Calculated properties

[WC] ordered W0.5Mo0.5 in C2/m, +0.5% strain applied along the [010] axis: N(E) within ~0.2 eV of E_F = 0.540 states/eV per atom
[AM05] Ca3BiVO7 in I4mm: N(E) within ~0.4 eV of E_F = 0.258 states/eV per atom, spin polarization around the Fermi energy = 50.95 %, largest local spin magnetic moment μ_spin = 0.474 μB